* YCu$_3$Se$_3$ (R$\bar{3}$, No. 148), Zn$_{\mathrm{Cu}}$, on 1 of 12 sublattice sites: DFT-HSE06 (remark: doubtful: it includes the strain energy of another functional's geometry) substitution energy 1.3 eV
* FrNa$_2$SbS$_4$ (I$\bar{4}$2m, No. 121): PET-MAD-S 1.6 (machine-learned potential) elastic constant C44 6.20 GPa, Poisson's ratio (Hill average) 0.331, longitudinal speed of sound in a polycrystal 3.149 km/s, transverse speed of sound in a polycrystal 1.582 km/s, elastic Debye temperature 167.9 K
* Pb$_5$S$_3$SeTe (Imm2, No. 44), V$_{\mathrm{Pb}}$ (q = 0) (site 1 of 5), 30-atom supercell, elemental reference states: DFT-r2SCAN defect formation energy 2.2 eV
* HfZr$_3$N$_2$ (Amm2, No. 38): r2SCAN+SOC (remark: doubtful: it includes the strain energy of another functional's geometry) energy of formation -1.4 eV per atom
* B3 BeS, Br$_{\mathrm{S}}$, x_Br = 3.7%: DFT-PBEsol calculated widest gap near the Fermi level 2.885 eV, calculated gap between filled and empty levels 0.000 eV [observed: undoped BeS (F-43m): band gap = 5.5 eV]
* Sr$_3$TiAl$_2$O$_9$ (P$\bar{3}$m1, No. 164): AM05+U density of states within about 0.4 eV of the Fermi level 0.566 states/eV per atom
* Y4FeGa12 (Im-3m), neutral Y interstitial, 34-atom cell: r2SCAN+rVV10 density of states within about 0.4 eV of the Fermi level 0.349 states/eV per atom, spin polarisation near the Fermi level -16.11 %, largest spin moment on one atom 2.003 μB
* Ir$_3$Cu$_2$(10$\bar{1}$1) slab (R$\bar{3}$m, No. 166), thickness t = 4.6 Å: r2SCAN+SOC (remark: doubtful: the cells may differ in a second way, such as a distortion that only some of them made, so their differences needn't come from the stated change) density of states within about 0.2 eV of the Fermi level 1.200 states/eV per atom
* In$_2$Ga$_5$P$_2$As$_5$ (Imm2, No. 44), V$_{\mathrm{As}}$ (q = 0) (site 3 of 5), 28-atom supercell, elemental reference states: DFT-HSE06 (remark: doubtful: it includes the strain energy of another functional's geometry) defect formation energy 3.1 eV
* HfPd2Cu (Pmmn): DFT-HSE06 density of states within about 0.2 eV of the Fermi level 0.323 states/eV per atom
* CoAu$_5$(110) slab (P4/mmm, No. 123), thickness t = 8.1 Å: DFT-r2SCAN work function 5.0 eV
* Mo$_6$IrCu (Pm$\bar{3}$, No. 200), Ag$_{\mathrm{Cu}}$, on 1 of 4 sublattice sites: r2SCAN+SOC density of states within about 0.4 eV of the Fermi level 0.931 states/eV per atom
* Ca5MnSe6 (C2/m), neutral Mn interstitial, 36-atom cell: DFT-r2SCAN net spin moment of the cell 18.07 μB, largest spin moment on one atom 4.580 μB
* Au$_3$Ag$_3$Ga(10$\bar{1}$0) slab (P6$_3$/m, No. 176), thickness t = 13.1 Å: DFT-HSE06 calculated band gap 0.0 eV
* La$_6$Co$_2$N(010) slab (C2/m, No. 12), thickness t = 7.7 Å: DFT-PBEsol density of states within about 0.2 eV of the Fermi level 1.208 states/eV per atom
* GeSiN$_2$O (Pc, No. 7), F$_{\mathrm{O}}$ (next to 1 Ge and 1 Si), on 1 of 8 sublattice sites: r2SCAN+D3(BJ) (remark: doubtful: it includes the strain energy of another functional's geometry) substitution energy 1.4 eV